Calculations on defect complex of an oxygen vacancy and an added sulfur atom near the a-SiO2/a-InGaZnO4 heterointerface (0.8 angstroms inside the InGaZnO4 (amorphous) from interface 1) with HSE06 (remark: one site in one model) yield a net spin moment (charge state +4) of 0.00 μB, a length of the S atom's shortest bond, to O (charge state +4) of 1.558 Å and an intrinsic atomic orbital (IAO) charge of the S atom (charge state +4) of 0.89 e.